At the r²SCAN+rVV10 level, CuCrP2Se6 (space group C2) (remark: the magnetic order is undecided) shows a highest magnetic moment on any atom of 2.92 μ_B, a J_s of 0.16 T and an energy by which FM order is favored over the best competing order of 0.0 meV per magnetic atom. At the r2SCAN level, Co₁₈Au₂₀Ge₃ (space group P-3, No. 147) (remark: the magnetic order is undecided) shows a highest magnetic moment on any atom of 1.98 μ_B, a J_s of 0.63 T, an abs((N_↑ − N_↓)/(N_↑ + N_↓)) at E_F of 42 % and an energy by which FM order is favored over the best competing order of 0.0 meV per magnetic atom. At the r2SCAN level, Ni₃Pt₂Te (space group P4/nmm, No. 129) (remark: the magnetic order is undecided) shows a highest magnetic moment on any atom of 1.00 μ_B, a J_s of 0.30 T, an abs((N_↑ − N_↓)/(N_↑ + N_↓)) at E_F of 57 % and an energy by which FM order is favored over the best competing order of 0.0 meV per magnetic atom. At the r²SCAN+U level, Ac₄Co₃GaO₁₂ (space group P-1, No. 2) (remark: the magnetic order is undecided) shows a highest magnetic moment on any atom of 2.90 μ_B and a J_s of 0.14 T. According to r²SCAN+rVV10, NaGe10MoTe8Se4 (space group P3m1) (remark: the magnetic order is undecided) has a highest magnetic moment on any atom of 2.17 μ_B, a J_s of 0.06 T and an energy by which FM order is favored over the best competing order of 0.0 meV per magnetic atom. At the r²SCAN+rVV10 level, KCoGa₆ (space group P4/mmm, No. 123) shows a highest magnetic moment on any atom of 1.35 μ_B, a J_s of 0.00 T, an abs((N_↑ − N_↓)/(N_↑ + N_↓)) at E_F of 0.00 % and an energy by which FM order is favored over the best competing order of -63 meV per magnetic atom. At the r2SCAN level, CsNi₂₀N₄ (space group Cmmm, No. 65) (remark: the magnetic order is undecided) shows a highest magnetic moment on any atom of 0.85 μ_B, a J_s of 0.32 T, an abs((N_↑ − N_↓)/(N_↑ + N_↓)) at E_F of 66 % and an energy by which FM order is favored over the best competing order of 0.0 meV per magnetic atom. According to r2SCAN, Zr5OsTe3 (space group Pnma) (remark: the magnetic order is undecided) has a highest magnetic moment on any atom of 0.15 μ_B, a J_s of 0.02 T, an abs((N_↑ − N_↓)/(N_↑ + N_↓)) at E_F of 22 % and an energy by which FM order is favored over the best competing order of 0.0 meV per magnetic atom. At the r2SCAN level, CoRu (space group Pmma, No. 51) shows a highest magnetic moment on any atom of 1.68 μ_B, a J_s of 0.00 T, an abs((N_↑ − N_↓)/(N_↑ + N_↓)) at E_F of 0.00 % and an energy by which FM order is favored over the best competing order of -28 meV per magnetic atom. According to r²SCAN+rVV10, Na₅Al₃₂Ge₄ (space group P4mm, No. 99) (remark: the magnetic order is undecided) has a highest magnetic moment on any atom of 0.06 μ_B, a J_s of 0.01 T and an abs((N_↑ − N_↓)/(N_↑ + N_↓)) at E_F of 1 %. At the r²SCAN+D4 level, GeW₈Se₇S₈ (space group P3m1, No. 156) (remark: the magnetic order is undecided) shows a highest magnetic moment on any atom of 0.22 μ_B, a J_s of 0.00 T and an energy by which FM order is favored over the best competing order of -3 meV per magnetic atom. According to r2SCAN, Hf2N (space group R-3m) has a highest magnetic moment on any atom of 0.08 μ_B, a J_s of 0.00 T, an abs((N_↑ − N_↓)/(N_↑ + N_↓)) at E_F of 0.00 % and an energy by which FM order is favored over the best competing order of -5 meV per magnetic atom.